Task: estimate the DFT-PBEsol result for Mn2SbPSe6 (R3, no. 146).
Answer: calculated bandgap 0.00 eV

Task: estimate the DFT-PBEsol result for a FeNiB2(010) slab (Amm2, no. 38) (7.1 Å film).
Answer: vacuum work function 4.81 eV